| formula | space group | case | functional | remark | result |
|---|---|---|---|---|---|
| lone Zr adatom at a B-type step edge on the Zr(0001) surface | - | - | PBEsol | the same calculation in r2SCAN+rVV10 missed its lab check on barriers | migration barrier on the upper terrace, by hopping 0.014 eV; edge-diffusion activation barrier at the lower step edge (hop mechanism) 0.291 eV; E_hop for descent over the step (from the upper edge) 1.268 eV; Schwoebel barrier for hopping over the step edge (descent saddle less terrace saddle) 1.141 eV; Ea for step descent by exchange (initial state at the upper step edge) 0.187 eV; ES barrier for descent by exchange, E_saddle(step) − E_saddle(terrace) 0.061 eV |
| AlN | F-43m | in shear on (111) along [11-2], other stresses relaxed | RPBE | - | shear component of the Cauchy stress at an imposed shear strain of 38.5% 12.1 GPa; shear component of the Cauchy stress at an imposed shear strain of 40.2% 11.7 GPa; shear component of the Cauchy stress at an imposed shear strain of 42% 10.9 GPa |
| amorphous In₂O₃ | - | In atom (with a share of the trapped electrons; neighbours O at 2.15, 2.20, 2.22, 2.32 and 2.48 Å; nearest metal In at 2.82 Å; 3.98 Å from the defect) at interstitial H (charge -1; as a hydroxyl; nearest metals In at 2.5 Å, In at 2.6 Å, In at 2.7 Å, In at 2.8 Å and In at 2.9 Å) | HSE06 ΔSCF on r2SCAN geometries | not checked against measurements; a learned potential made the glass; it may ionize in a larger cell; metals trap two of the electrons, and in HSE06 such forms are almost never as stable as charge +1; includes a lasting rearrangement of the glass; without the cell's charged background, about 0.2 eV higher per unit of positive charge | In 3d BE shift vs. mean In BE of the defect-free film -0.11 eV |
| hexafluoroacetylacetone (enol) adsorbed on a free monolayer of WSe2 | - | associative (non-dissociative) adsorption at 0.66 nm⁻² | rev-vdW-DF2//r2SCAN+rVV10 | not checked against measurements | adsorption energy, defined as E(adsorbate/surface) − E(surface) − E(free adsorbate) -0.48 eV |
| adsorbed WOCl₄ on tetragonal WSi₂(112) (Si termination, 5.6 I/nm² preadsorbed) | - | supercell area of 1.24 nm² | optB88-vdW//rev-vdW-DF2 | the same calculation in rev-vdW-DF2 missed its lab check on clean surfaces; the surface itself rearranges; the layer rearranges into a higher form than its reference, and a lower one may exist; an adsorbed state may be short-lived; the layer has a lower arrangement that the search missed; may include a further rebuilding of the surface; the clean surface was searched harder than the layer; it binds differently on the clean surface | adsorption energy difference from the bare surface (positive if weaker) 1.55 eV |
| amorphous In-Ga oxide (In:Ga = 3:1) | - | In atom (neighbours O at 2.05, 2.06, 2.11 and 2.23 Å; H at 2.10 Å; nearest metal In at 3.30 Å; 2.1 Å from the defect) at an O vacancy holding two H (charge +2; as one H on metal and a hydroxyl; the missing O was bonded to 4 In; nearest metals In at 2.2 Å, In at 2.2 Å, In at 2.2 Å, In at 2.7 Å and In at 3.8 Å) | LAK ΔSCF on r2SCAN geometries | not checked against measurements; a learned potential made the glass; without the cell's charged background, about 0.2 eV higher per unit of positive charge | In 3d BE shift vs. mean In BE of the defect-free film 0.58 eV |
| Cr at the Σ17 (530)[001] STGB in bcc Mo | - | solute swapped for a Mo atom 1.9 Å from the plane of the boundary, one per 0.87 nm² of boundary area | r2SCAN | this method missed its lab check | energy of the segregated solute minus that of the solute on a substitutional site in bulk Mo 0.00 eV |
| H-terminated diamond(111) with one H per top C atom | - | etch step (*C)3CH + O(g) → (*C)3C• + OH(g) (O• taking H), 0.88 nm² supercell | HSE06-D3(BJ)//r2SCAN+rVV10 | not checked against measurements; the gas has taken charge in one state, which semilocal DFT tends to put too low | energy of adsorption before the reaction step (negative if bound) -0.13 eV |
| monoclinic HfO2 | P21/c | Sc on Hf's site, charge +1, spin 1, about C1 symmetry, nucleus: Sc with 7 O at 2.11 to 2.21 Å, part of the defect, 2.16 Å from the atom with the most spin | PBEsol on HSE06 geometries | not checked against measurements; a lower, rearranged state exists | ⁴⁵Sc quadrupolar coupling constant CQ 7.45 MHz |
| surface reaction CHCHO_ads → HCO_ads + CH_ads over Ir(100) | - | - | harmonic transition-state theory on rev-vdW-DF2 | this method missed its lab check on barriers | log10 of the rate constant of the forward reaction in s⁻¹ at 200 °C 3.1; log10 of the rate constant of the forward reaction in s⁻¹ at 300 °C 4.8; log10 of the rate constant of the forward reaction in s⁻¹ at 400 °C 6.1; log10 of the reverse rate constant in s⁻¹ at 300 °C, per site at unit coverages -1.4 |
| bare Au(111) | - | ordered monolayer of the sulfonic acid C18H38O3S (R-SO3H → RSO3* + ½ H2, R = octadecyl), 4.58 molecules per nm², 1 per cell | r2SCAN+rVV10 on rev-vdW-DF2 geometries | not checked against measurements; without the herringbone reconstruction | reaction energy per molecule relative to the uncoated surface and gas-phase molecules (negative = favorable) -1.81 eV; Φ_bare 5.25 eV |
| the aqueous cleavage of the Si-N bond of Si(NH2)2F-N(SiH3)2 (a cluster model of silicon nitride) by H3PO4 with H3O⁺ | - | 3 further explicit waters, etchant at 1 mol/L, its parts already together, associative path | PBE0-D3(BJ)/SMD//B3LYP-D4 | this method missed its lab check; no saddle was found, so a constrained structure stands in for it | free energy of the Si–O bond-forming transition state TS1 relative to the isolated reactants at 25 °C -1.4 kJ mol⁻¹; G(TS3, Si-O forming) − G(separated reactants) at 25 °C -56.7 kJ mol⁻¹ |
| reaction Pt(CH3)2(cod)* → Pt(CH3)(cod)* + CH3* on Pt(111) | - | cod: 1,5-cyclooctadiene | harmonic transition-state theory on RPBE//rev-vdW-DF2 | it probably has a faster way to split; the reactant is unbound in this method, so this means little | log10 of the rate constant of the forward reaction in s⁻¹ at 200 °C 6.9; log10 of the rate constant of the forward reaction in s⁻¹ at 300 °C 8.0; log10 of the rate constant of the forward reaction in s⁻¹ at 400 °C 8.8 |
| alpha-quartz silicon dioxide | - | complex formed by a K interstitial and an Al-on-Si substitution (Kᵢ–Al_{Si}), charge +1, spin 1/2, about C1 symmetry, nucleus: O with 1 Si at 1.63 Å, 1 Al at 1.75 Å and 1 K at 2.87 Å, 2.37 Å from the atom with the most spin | HSE06 | HSE06, which gave the structure, may spread the hole too far | smallest-magnitude principal value of the ¹⁷O hyperfine tensor 23.0 MHz; principal component of A(¹⁷O) with the second-largest magnitude 23.8 MHz; largest-magnitude principal value of the ¹⁷O hyperfine tensor -151 MHz; core-polarisation term of the isotropic ¹⁷O HFCC 48.6 MHz |
| polar Pca2₁ phase of ZrO₂ with 6.25 cat.% Ca and 12.5 cat.% Nb | - | fully relaxed, single Zr₂₆Nb₄Ca₂O₆₄ SQS | PBEsol | not checked against measurements | average high-frequency dielectric constant ε∞ 5.63 |
| Si-doped AlN (P63mc, 1.39% of Al sites substituted, 6.7×10²⁰ cm⁻³) | - | q = 0 dopants in a periodic supercell, undoped-host r2SCAN lattice parameters, site symmetry Cs, scalar-relativistic | r2SCAN | not checked against measurements; another form is close in energy, and other methods may prefer it | Si character of the CBM 1.7 %; minority-minus-majority spin splitting of the conduction band minimum (CBM) -0.077 eV |
| gas-phase formation of WH₂Br₃ and BH₂Br from WHBr₄ and BH₃ via ligand exchange | - | - | ωB97M-V//ωB97X-D3(BJ) (ωB97X-V for some structures) | - | Eckart tunneling correction factor for the highest transition state at 100 °C 1; Eckart tunneling correction factor for the highest transition state at 200 °C 1; Eckart tunneling correction factor for the highest transition state at 300 °C 1; Eckart tunneling correction factor for the highest transition state at 400 °C 1 |
| clean (001)-oriented C54 TiSi₂ surface | - | Br atom (bonded to Ti of the surface; one of 2 alike) of reacted SiBr4 (split into Br2Si (on Si and Ti) and 2 × Br (on Ti)), surface coverage 0.64 nm⁻² | PBEsol ΔSCF on r2SCAN+rVV10 geometries | its lab check passed, but had no case like this; the thin slab distorts; the surface is metastable, as it has a lower form; other products may be lower | Br 3d5/2 core-level binding energy (CLBE, Fermi-level reference, aligned to one measured peak) 68.42 eV |
| P-4m2 GaAlAs₂ doped with 1.4×10²¹ cm⁻³ Si (6.25% of the As sites) | - | chemically ordered alloy, periodic neutral impurities, r2SCAN lattice of the undoped host, spin-orbit coupling neglected | TASK on r2SCAN geometries | the same calculation in HSE06 missed its lab check | calculated band gap change of the undoped host at the same hole concentration in a jellium background 0.029 eV; m*_opt (undoped host + jellium, same hole concentration) 0.507 m_0; unscreened plasma frequency ħω_p (undoped host, same hole density, compensating jellium) 1.93 eV |
| Al(MeCp)I adsorbed on Al-terminated D023-ZrAl3(110) | - | - | r2SCAN+rVV10//rev-vdW-DF2 | the same calculation in rev-vdW-DF2 missed its lab check; some starts fell apart, so it may be short-lived | ΔE_form (ref. Al(s), CH₄(g), HI(g), H₂(g)) 4.26 eV |
| amorphous In-Ga-Zn oxide (In:Ga:Zn = 3:2:1) | - | In atom (neighbours O at 2.04, 2.11, 2.23, 2.23 and 2.36 Å; H at 1.78 Å; nearest metal Ga at 3.09 Å; 1.78 Å from the defect) at interstitial H (charge -1; as H on metal; nearest metals In at 1.8 Å, In at 2.2 Å, Zn at 2.8 Å, In at 3.2 Å and Ga at 3.4 Å) | r2SCAN | such values missed their lab check, which had only other elements; a learned potential made the glass; usually not the lowest form at this charge; the sign means little, as η is near 1 | ¹¹⁵In C_Q 271 MHz; electric-field-gradient (EFG) asymmetry η 1 |
| amorphous In-Ga oxide (In:Ga = 1:1) | - | O atom (bonded to 1 In and 2 Ga at 1.83 to 2.05 Å), defect-free, quenched sample 8 | LAK on r2SCAN geometries | such values missed their lab check; a learned potential made the glass | ¹⁷O QCC (C_Q) 4.14 MHz |
| amorphous InZnO_x (In/Zn = 5/1) | - | O atom (bonded to 4 In; 3.34 Å from the defect) at interstitial H (charge -1; as H on metal; nearest metals In at 1.8 Å, In at 2.2 Å, In at 2.8 Å, In at 3.0 Å and In at 3.3 Å) | LAK on r2SCAN geometries | such values missed their lab check; a learned potential made the glass; the structure isn't a minimum in HSE06; usually not the lowest form at this charge | ¹⁷O QCC (C_Q) 3.28 MHz |
| Br-terminated Si(111) with one Br per top-layer Si atom | - | etch step (*Si)3SiBr + Cl(g) → Si-Cl-Si, with the radical bridging the two atoms whose bond has parted (Cl• breaking the Si-Si back bond), 1.15 nm² supercell | HSE06-D3(BJ)//r2SCAN+rVV10 with a ωB97M-V cluster correction | not checked against measurements; the gas has taken charge in one state, which semilocal DFT tends to put too low; without the halogen atom's spin-orbit coupling | energy of adsorption before the reaction step (negative if bound) -0.23 eV |
| 4H-SiC | P63mc | vanadium (V, which isn't a vacancy) on Si's site next to interstitial C, 4H polytype, charge +2, spin 1/2, on the quasi-cubic site of Si, about Cs symmetry, nucleus: C with 2 C at 1.44 to 1.46 Å and 1 V at 1.78 Å, part of the defect, 1.78 Å from the atom with the most spin | DD-PBE0 on HSE06 geometries | - | ¹³C Fermi contact term a 20.4 MHz; axial component b of the carbon-13 hyperfine tensor (A∥ = a + 2b) 20.3 MHz; Voronoi atomic spin population ρ 0.206 electrons |
| first transition state in the aqueous oxidation of the Si-H bond of Si(SiH3)(OH)2-H (a cluster model of silicon) by H2O2 with NH3 | - | 3 further explicit waters, etchant at 1 mol/L, its parts already together, multistep oxidation; at this point: Si-O forms | ωB97M-V/SMD//B3LYP-D4 | - | WBI(Si–H_leaving) 0.83; IAO partial charge of the central Si 1.21 e; IAO partial charge of the leaving hydrogen atom -0.25 e; Wiberg index of the developing Si···O bond 0.18 |
| adlayer of Me-amd on Al/Cu-terminated θ-CuAl2(101) | - | 1.41 nm² cell, Me-amd: N,N'-dimethylacetamidinate | RPBE//rev-vdW-DF2 | not checked against measurements | integral formation energy per adsorbate at 0.7 nm⁻² coverage, vs. CH₄(g), NH₃(g) and H₂(g) 4.65 eV; integral formation energy per adsorbate at 1.4 nm⁻² coverage, vs. CH₄(g), NH₃(g) and H₂(g) 4.73 eV; integral formation energy per adsorbate at 4.3 nm⁻² coverage, vs. CH₄(g), NH₃(g) and H₂(g) 6.19 eV |
| osmium (Os) | P6₃/mmc | vacancy-assisted Zn migration, substituting for Os, as a complex with a vacant Os site | r2SCAN | - | Bader charge on Zn in the most stable configuration 0.46 e; μ(Zn) in the lowest-energy state 0 μ_B; defect relaxation volume in the ground state -4.0 Å³; nearest zinc-osmium separation in the lowest-energy state 2.66 Å |
| clean (111) surface of aluminum | - | band of the symmetric C-H stretch of CH3 bonded to N (2 modes per cell) at the reacting site before the step SiMe3* → SiMe2* + Me* (earlier: SiMe3(NMe2) dissociates at its bond to NMe2), 1.1 nm² surface cell | rev-vdW-DF2 | such values missed their lab check in r2SCAN+rVV10 | intensity-weighted band centre (harmonic) 2886 cm^-1 |
| monoclinic (P21/c) ZrO2 with In on 6.25% of the cation sites and compensating vacancies on 1.56% of the O sites | - | clamped to the polar phase's (001) plane at 0% biaxial strain, in its own lowest orientation, one quasi-random Zr30In2O63 cell | HSE06 on r2SCAN+rVV10 geometries | not checked against measurements | energy relative to the polar orthorhombic Pca2_1 film -50.5 meV per formula unit |
| gas-phase abstraction Ir(MeCp)(chd) + Cl → Ir(cyclo[CH2CHCHCHCHCH])(MeCp) + HCl | - | chd: 1,3-cyclohexadiene | PW6B95-D3(BJ)//ωB97X-D3(BJ) | the same calculation in ωB97M-V missed its lab check on transition metals' reaction enthalpies | H(products) − H(reactants) at 298 K -62.9 kJ mol⁻¹ |
| reaction CH₃C(O)OOH + SiH₂(NH₂)(SiH₃) → CH₃COOH + SiH₂(NH₂)(OSiH₃) in aqueous solution | - | purely implicit solvation in pure water, undissociated molecules at 1 M | PBE0-D3(BJ)/SMD//B3LYP-D4 | checked against only a few measurements | Gibbs free energy change for the reaction at 25 °C -507.9 kJ mol⁻¹ |